Computed values

compound; symmetry; case; functional; result
(110) GaAlNAs surface; P2221; 7.1 Å thick film; r²SCAN; "mean distance to the nearest neighbour 2.010 Å; distance between the film's outermost nuclei 6.367 Å; shortest distance between two atoms 1.826 Å"
CaIn2PbCl6; R3; neutral Xe interstitial, 30-atom cell, from the pure elements; PET-OMat-S (machine-learned potential); defect formation energy 1.08 eV